Calculated properties

Compound	Symmetry	Theory	Result
C9H20Cl2N2O5Pt	P-1, no. 2	r²SCAN+rVV10	ΔEf -0.45 eV atom⁻¹
Ta3W2Ru	P4/mmm, no. 123	r²SCAN	average QTAIM atomic volume of Ta 14.2 Å³; average QTAIM atomic volume of W 18.6 Å³; average QTAIM atomic volume of Ru 18.8 Å³